First-principles data

With AM05, we obtain for La2In3Ge (space group Pmm2) a volume per atom of 26.6 Å3/atom.

With r²SCAN, we obtain for InGaAlSb3 (space group #156) (remark: doubtful: the gap is so narrow that the bands may be inverted) a reciprocal of the direction-averaged inverse hole effective mass of 0.066 m_0.

Calculations on SnSi4Ge5 (space group #160) with GGA-PBEsol yield a ΔE_f of 0.06 eV atom⁻¹.

Calculations on CrB-type tantalum monoboride (uniaxially strained by -0.75% along [001]) with CHGNet 0.3.0 (machine-learned potential) (remark: without LO-TO splitting) yield a highest optical phonon frequency at Γ of 398 cm-1.

Calculations on Cd2Hg2Zn3Te7 (space group #160) with r²SCAN yield a volume per atom of 32.4 Å3/atom.

With r²SCAN, we obtain for Ir4As4Se3S (space group #146) a frequency of the lowest Γ-point optical mode (negative values denote imaginary frequencies) of 119.5 cm-1.

With TM, we obtain for B2AsSb (space group #160) (+0.8% biaxial strain parallel to (0001)) an energy relative to the unstrained structure of 1.841 meV/atom and a mean in-plane stress (negative in compression) of 2.369 GPa.

Calculations on MgSn5 (space group #187) with GGA-PBEsol yield a volume per atom of 25.5 Å3/atom.

Calculations on TiNbPd4 (space group #65) with r2SCAN+SOC yield a theoretical E_gap of 0.00 eV.

With r²SCAN, we obtain for BaMnWO6 (space group P312) (-2% uniaxial strain along [11-20]) (remark: without LO-TO splitting) a highest optical phonon frequency at Γ of 805 cm-1.

Calculations on CaAg2GaS4 (space group #121) with GGA-PBEsol yield an elastic stiffness c33 of 79.26 GPa, an elastic stiffness c44 of 12.72 GPa, a VRH Poisson's ratio of 0.355, a polycrystalline longitudinal elastic wave velocity v_l of 4.345 km/s, an aggregate shear-wave velocity V_S of 2.058 km/s and a Θ_D (elastic) of 253.4 K.

Calculations on Mg3Ag2In (space group P4/mmm) with r2SCAN+SOC yield a density of electronic states g(E) within roughly 0.2 eV on either side of the Fermi level of 0.257 states/eV per atom.